formula; symmetry; functional; volume [Å³/atom]
tetragonal AlGa4As5; I-4, no. 82; revTPSS; 22.9